DFT results

PBEsol run on orthorhombic Si4GeSn3 (No. 35), (001) biaxial strain, ε = +1.5% (remark: without LO-TO splitting) finished: highest zone-center phonon frequency = 409 cm⁻¹
r2SCAN run on rhombohedral Zn3Be2S2Te3 (No. 160) (remark: without LO-TO splitting) finished: highest zone-center phonon frequency = 511 cm⁻¹
r2SCAN run on tetragonal NiFe2W (No. 123), P = 7.5 GPa (remark: without LO-TO splitting) finished: highest zone-center phonon frequency = 294 cm⁻¹
r2SCAN run on rhombohedral ZnBe4S5 (No. 160) (remark: without LO-TO splitting) finished: highest zone-center phonon frequency = 652 cm⁻¹
r2SCAN run on tetragonal CdSnSe2 (No. 115) (remark: without LO-TO splitting) finished: highest zone-center phonon frequency = 179 cm⁻¹
HSE06 run on tetragonal VGe2 (No. 139) (remark: without LO-TO splitting) finished: highest zone-center phonon frequency = 258 cm⁻¹
HSE12s run on rhombohedral Bi2Au3KRb2 (No. 166), P = 3 GPa (remark: without LO-TO splitting) finished: highest zone-center phonon frequency = 168 cm⁻¹
GFN1-xTB (tight binding) run on tetragonal CoSi2 (No. 140), P = 6 GPa (remark: without LO-TO splitting) finished: highest zone-center phonon frequency = 406 cm⁻¹
r²SCAN+D3(BJ)-ATM run on hexagonal Al4SiC4 (No. 186), +0.75% uniaxial deformation along [11-20] (remark: without LO-TO splitting) finished: highest zone-center phonon frequency = 922 cm⁻¹
PET-MAD-S 1.6 (machine-learned potential) run on cubic AlYLaZn (No. 216) (remark: without LO-TO splitting) finished: highest zone-center phonon frequency = 201 cm⁻¹
PBEsol run on La2HfO5 (C2/c) (remark: without LO-TO splitting) finished: highest zone-center phonon frequency = 719 cm⁻¹
HISS run on cubic HgRb2F6 (No. 225) (remark: doubtful: the run may have ended in a false, metastable or unconverged electronic or spin state; without LO-TO splitting) finished: highest zone-center phonon frequency = 499 cm⁻¹
r2SCAN run on rhombohedral CaSr7P4 (No. 160) (remark: without LO-TO splitting) finished: highest zone-center phonon frequency = 267 cm⁻¹
PET-OMat-S (machine-learned potential) run on tetragonal RhIrBaB2 (No. 119) (remark: without LO-TO splitting) finished: highest zone-center phonon frequency = 560 cm⁻¹
CHGNet 0.3.0 (machine-learned potential) run on Ba2Sc2O5 (P4/mmm) (remark: without LO-TO splitting) finished: highest zone-center phonon frequency = 639 cm⁻¹
PBEsol run on tetragonal ZnRhTi (No. 99) (remark: without LO-TO splitting) finished: highest zone-center phonon frequency = 295 cm⁻¹